Calculated properties

Calculations on one CH4 molecule in amorphous Si28B6P4O75 (BPSG, 3 B : 2 P : 14 Si) (TS, one cell's bottleneck, 7 Si/1 B/3 P/11 O ring, center 2.22 Å from nearest pristine-glass atom, min. contact 2.15 Å (H–O)) with r2SCAN+rVV10 (remark: the glass is a bond-switching model) yield a harmonic wavenumber of the guest with the glass held still (7th highest mode) of 1350 cm-1, a harmonic wavenumber of the guest with the glass held still (8th highest mode) of 1330 cm-1, a harmonic wavenumber of the guest with the glass held still (9th highest mode) of 1310 cm-1, a harmonic wavenumber of the guest with the glass held still (10th highest mode) of 410 cm-1, a harmonic wavenumber of the guest with the glass held still (11th highest mode) of 400 cm-1 and a harmonic wavenumber of the guest with the glass held still (12th highest mode) of 350 cm-1.
With r2SCAN+rVV10, we obtain for one H2O molecule in amorphous Al2O3 (at one cell's lowest site, centred 1.75 Å from the nearest atom of the undisturbed glass, closest contact H to O 1.36 Å, at rest) (remark: a learned potential made the glass; bonds of the glass change; for the intact gas, which may also react with the glass) a harmonic wavenumber of the guest with the glass held still (7th highest mode) of 670 cm-1, a harmonic wavenumber of the guest with the glass held still (8th highest mode) of 450 cm-1 and a harmonic wavenumber of the guest with the glass held still (9th highest mode) of 350 cm-1.
With r2SCAN+rVV10, we obtain for one HF molecule in amorphous Si36F8O68 representing fluorosilicate glass (SiOF) with 7 at.% F (guest stationary in the most stable position of one cell, its centre 2.76 Å from the nearest atom of the empty glass, nearest guest–host pair H–O at 1.72 Å) (remark: the glass is a bond-switching model) a harmonic wavenumber of the guest with the glass held still (highest mode) of 3580 cm-1, a harmonic wavenumber of the guest with the glass held still (2nd highest mode) of 680 cm-1, a harmonic wavenumber of the guest with the glass held still (3rd highest mode) of 620 cm-1, a harmonic wavenumber of the guest with the glass held still (4th highest mode) of 180 cm-1, a harmonic wavenumber of the guest with the glass held still (5th highest mode) of 110 cm-1 and a harmonic wavenumber of the guest with the glass held still (6th highest mode) of 90 cm-1.
Calculations on one N2 molecule in amorphous SiO2 (at one cell's lowest site, centred 3.06 Å from the nearest atom of the undisturbed glass, closest contact N to O 2.97 Å, at rest) with r2SCAN+rVV10 (remark: a learned potential made the glass) yield a harmonic wavenumber of the guest with the glass held still (highest mode) of 2490 cm-1, a harmonic wavenumber of the guest with the glass held still (2nd highest mode) of 130 cm-1, a harmonic wavenumber of the guest with the glass held still (3rd highest mode) of 120 cm-1, a harmonic wavenumber of the guest with the glass held still (4th highest mode) of 110 cm-1, a harmonic wavenumber of the guest with the glass held still (5th highest mode) of 90 cm-1 and a harmonic wavenumber of the guest with the glass held still (6th highest mode) of 50 cm-1.